Ba2Ca2Mg [#139] by r²SCAN -> states at the Fermi level 0.83 per eV per atom
K3CaIr2O9 [#194] by r²SCAN -> energy of formation -1.49 eV/atom